First-principles data

Formula	Case	Functional	Remark	Result
N vacancy with added OH near the interface of Al2O3 on GaN(0001)	at a depth of 1.5 Å in GaN, measured from interface 1 between its Ga face (0001) and Al2O3	r2SCAN meta-GGA	one site in one model; the defect moves or rebonds away from this site; includes a wider rearrangement of the stack; the passivant doesn't stay bonded at the defect; not checked against measurements	passivation energy with atoms taken from or released to O2 and H2 molecules, EF at mid-gap of GaN (negative exothermic) -3.04 eV; energy of passivation by H2O with release of 1/2 H2 (exothermic if negative), Fermi level at mid-gap of GaN -0.56 eV
S at the O site near the interface of a-HfO2 on ML WS2	d = 3.0 Å from interface 1 into a-HfO2, local coordination 3 × Hf	TASK	one site in one model; a metastable level in HSE06; includes a wider rearrangement of the stack; not converged with the cell's size; the same calculation in HSE06 missed its lab check	trap level Et(+4/+3) measured from EV of the WS2 monolayer 1.67 eV
Cl-terminated α-cristobalite SiO2(101) (4.9 Cl nm⁻²)	etch step (*O)3SiCl + HF(g) + NH3(g) → (*O)2SiClF + *OH + NH3(g) (HF breaking the Si-O back bond, with NH3 as the proton's relay), periodic slab with a lateral area of 1.63 nm²	rev-vdW-DF2//r²SCAN+rVV10	r2SCAN+rVV10 missed its lab check on barriers	ΔE‡ relative to the adsorbed reactants 0.66 eV; transition-state energy relative to the separated reactants -0.28 eV; backward activation energy Ea,b (adsorbed products as reference) 0.15 eV
SiO2 on pseudomorphic Si0.5Ge0.5(001) with the in-plane lattice constant of Si	Si dangling bond (backed by two Si and one Ge, a centre of the Pb family) near the interface, 0.9 Å into the Si0.5Ge0.5 from interface 1, total charge 0, reaction: Si-H + H2O → Si-OH + H2	HSE06 hybrid DFT	one path at one site in one model; not checked against measurements	reverse energy barrier 1.82 eV